inward transport of atomic phosphorus at the NbSi2 (10-12) facet terminated by silicon (P areal density 1.0 nm⁻², initial state: most stable surface site, final state: most stable subsurface site no deeper than 2.15 Å) was studied in rev-vdW-DF2 + harmonic transition-state theory (remark: not checked against measurements; the saddle leads to a state with a displaced host atom), where its log10 of the rate constant in s⁻¹ (200 °C) equals -25.4, its log10 of the rate constant in s⁻¹ (300 °C) equals -18.7 and its log10 of the rate constant in s⁻¹ (400 °C) equals -14.1.
Within transition-state theory on r2SCAN+rVV10, the reaction B-C + CH3OH → B-OCH3 + H-C of one molecule with one B-C bond in amorphous SiBCN with 8% H (modelled as Si28B24N54C8H10) (at one 1.55 Å bond picked as typical, with the attacked B bonded to 2 N and 1 C, and the leaving C to 2 B and 2 Si at angles of 99°, 111° and 118° to the bond) (remark: not checked against measurements; the glass is a bond-switching model; this glass's gap and easiest reactions may be those of defects; no tunnelling or back reaction) is found to have a log10 of the rate constant in s⁻¹ (once the molecule is beside the bond, 400 °C) of -5.5, a log10 of the rate per bond in s⁻¹ (in equilibrium with the gas at 1 bar, 400 °C) of -8.7, a log10 of the rate constant in s⁻¹ (once the molecule is beside the bond, 900 °C) of 2.0 and a log10 of the rate per bond in s⁻¹ (in equilibrium with the gas at 1 bar, 900 °C) of -3.3.
outward diffusion of O at the TiN(100) surface (1.4 O atoms/nm², from the lowest-energy site at a depth of 2.15–4.3 Å to the lowest-energy site within 2.15 Å below the surface) was studied in r2SCAN+rVV10 + harmonic transition-state theory on rescaled rev-vdW-DF2 geometries and vibrations (remark: not checked against measurements), where its log10 of the rate constant in s⁻¹ (200 °C) equals -9.7, its log10 of the rate constant in s⁻¹ (300 °C) equals -5.7 and its log10 of the rate constant in s⁻¹ (400 °C) equals -2.9.
Within RPBE + harmonic transition-state theory on rescaled rev-vdW-DF2 geometries and vibrations, inward transport of atomic hydrogen at the TaSi2 (10-12) facet terminated by silicon (adsorbed hydrogen at 9.8 atoms/nm² (10 per cell), the least strongly bound atom entering from its preferred surface site to the preferred site 0–2.15 Å deep, co-adsorbates left on the surface, classical over-barrier hopping without tunneling) (remark: not checked against measurements; metastable, as a structure with another adatom moved lies lower) is found to have a log10 of the rate constant in s⁻¹ (200 °C) of 0.7, a log10 of the rate constant in s⁻¹ (300 °C) of 2.9 and a log10 of the rate constant in s⁻¹ (400 °C) of 4.4.
The reaction Ga-O + NH3 → Ga-NH2 + H-O of one molecule with one Ga-O bond in amorphous InGaZnO4 (at one 2 Å bond picked for a low transition state, with the attacked Ga bonded to 5 O, and the leaving O to 2 Ga and 2 In at angles of 93°, 100° and 121° to the bond) was studied in transition-state theory on r2SCAN+rVV10 (remark: not checked against measurements; a learned potential made the glass; other bonds change too; the search is unsure in glasses with a metal; includes the molecule's move from another atom, where it may react more easily; rough, as the saddle's unstable mode wasn't resolved; the attacked bond doesn't fully break; no tunnelling or back reaction), where its log10 of the rate constant in s⁻¹ (once the molecule is beside the bond, 400 °C) equals 4.9 and its log10 of the rate constant in s⁻¹ (once the molecule is beside the bond, 900 °C) equals 8.3.
Within BEEF-vdW + harmonic transition-state theory on rescaled rev-vdW-DF2 geometries and vibrations, near-surface B out-diffusion in Rh(110) (1.6 boron atoms per square nanometer, reaching the best surface site from the best buried site no deeper than 2.15 Å) (remark: not checked against measurements; a host atom moved far off its site) is found to have a log10 of the rate constant in s⁻¹ (200 °C) of 10.4, a log10 of the rate constant in s⁻¹ (300 °C) of 10.8 and a log10 of the rate constant in s⁻¹ (400 °C) of 11.1.
Within BEEF-vdW + harmonic transition-state theory on rescaled rev-vdW-DF2 geometries and vibrations, near-surface B out-diffusion in W(110) (1.8 B atoms/nm², from the lowest-energy site at a depth of 2.15–4.3 Å to the lowest-energy site within 2.15 Å below the surface) (remark: not checked against measurements) is found to have a log10 of the rate constant in s⁻¹ (200 °C) of -4.7, a log10 of the rate constant in s⁻¹ (300 °C) of -1.5 and a log10 of the rate constant in s⁻¹ (400 °C) of 0.6.
Within rev-vdW-DF2 + harmonic transition-state theory, upward diffusion of subsurface oxygen at the Al/Co-terminated (110) facet of CoAl (oxygen overlayer of 4.4 atoms/nm² (3 per cell), most loosely bound atom migrating from its most stable interstitial site in the top 2.15 Å to its most stable adsorption site, others left adsorbed) (remark: not checked against measurements; a lower route may have been missed; the saddle leads to a state with another adatom moved) is found to have a log10 of the rate constant in s⁻¹ (200 °C) of 6.9, a log10 of the rate constant in s⁻¹ (300 °C) of 8.0 and a log10 of the rate constant in s⁻¹ (400 °C) of 8.7.